Calculated properties

| Formula | Space group | System | Functional | Remark | Result |
|---|---|---|---|---|---|
| RaPo | Fm-3m | - | WC | - | direction-averaged hole mass m_h (harmonic mean) 0.270 m₀ |
| Rb2MgCdF6 | Fm-3m | - | HSE12s | doubtful | direction-averaged hole mass m_h (harmonic mean) 5.736 m₀ |
| CsKCa₂Sb₂ | P4mm | - | HSEsol | doubtful | direction-averaged hole mass m_h (harmonic mean) 2.415 m₀ |
| SrTeH₂F₄ | P-1 | - | DFT (r2SCAN) | doubtful | direction-averaged hole mass m_h (harmonic mean) 0.588 m₀ |
| SrIn₂I₄ | C2/m | - | DFT-PBEsol | - | direction-averaged hole mass m_h (harmonic mean) 1.342 m₀; G_VRH 5.40 GPa; VRH Young's modulus 13.90 GPa; polycrystalline Poisson's ratio ν (Hill average) 0.286; aggregate compressional wave velocity V_P 1.945 km/s |
| germanium diiodide | R-3m | isolated sheet, thickness of 3 layers | rVV10 | - | direction-averaged hole mass m_h (harmonic mean) 1.406 m₀ |
| Cd₄ZnSSe₄ | R3m | - | DFT (r2SCAN) | - | direction-averaged hole mass m_h (harmonic mean) 0.294 m₀ |
| Ag₂TeI₄ | I4/m | - | SCAN+rVV10 | doubtful | direction-averaged hole mass m_h (harmonic mean) 2.753 m₀ |
| K2In2IBr5 | P1 | - | DFT (LDA) | - | direction-averaged hole mass m_h (harmonic mean) 0.972 m₀ |
| Mg₅HgO₆ | C2/m | - | rev-vdW-DF2 | doubtful | direction-averaged hole mass m_h (harmonic mean) 2.466 m₀ |
| CsRbY₂Se₄ | P-6m2 | - | DFT (r2SCAN) | - | direction-averaged hole mass m_h (harmonic mean) 0.644 m₀ |
| RbKZnSi | Amm2 | - | DFT-PBEsol | - | direction-averaged hole mass m_h (harmonic mean) 1.127 m₀; G_VRH 8.28 GPa; VRH Young's modulus 21.46 GPa; highest Γ-point phonon frequency of the simulation cell 349.4 cm^-1; polycrystalline Poisson's ratio ν (Hill average) 0.296; aggregate compressional wave velocity V_P 3.151 km/s |
| Cu₂MoSe₄ | I-42m | isolated sheet, thickness of 4 layers | optPBE-vdW | - | direction-averaged hole mass m_h (harmonic mean) 0.963 m₀ |
| BaSrTiSnO₆ | F-43m | - | mBJ | doubtful | direction-averaged hole mass m_h (harmonic mean) 1.354 m₀ |
| SnP₂O₆F₂ | P-3 | - | HSEsol | doubtful | direction-averaged hole mass m_h (harmonic mean) 3.146 m₀ |
| Nb₂Mo₂O₁₁ | R-3m | - | DFT-PBEsol | doubtful | direction-averaged hole mass m_h (harmonic mean) 2.183 m₀ |
| CuC4N2H4Cl2 | C2/m | sheet, 3 layers | HISS | - | direction-averaged hole mass m_h (harmonic mean) 1.065 m₀; largest single-site spin moment (m_max) 0.723 Bohr magnetons |
| In₅GaSe₃S₃ | Cm | isolated sheet, number of layers: 1 | r2SCAN+D3(BJ)-ATM | - | direction-averaged hole mass m_h (harmonic mean) 3.073 m₀ |
| K₃RbAuBr₂Cl | Pm | - | DFT (r2SCAN) | doubtful | direction-averaged hole mass m_h (harmonic mean) 2.116 m₀ |
| ZnGa4As4S | R3m | - | mBEEF | - | direction-averaged hole mass m_h (harmonic mean) 0.158 m₀ |
| FrCrSe₂ | R-3m | - | DFT (r2SCAN) | - | direction-averaged hole mass m_h (harmonic mean) 0.594 m₀; largest single-site spin moment (m_max) 3.181 Bohr magnetons |
| WMo₂SSe₅ | Cm | - | TASK | - | direction-averaged hole mass m_h (harmonic mean) 0.850 m₀ |
| LaYCu₂O₄ | P-3m1 | - | DFT-PBEsol | doubtful | direction-averaged hole mass m_h (harmonic mean) 2.392 m₀ |
| Cd5SeTe4 | Imm2 | - | DFT-PBEsol | - | direction-averaged hole mass m_h (harmonic mean) 0.140 m₀; G_VRH 14.35 GPa; VRH Young's modulus 38.75 GPa; polycrystalline Poisson's ratio ν (Hill average) 0.350; aggregate compressional wave velocity V_P 3.269 km/s |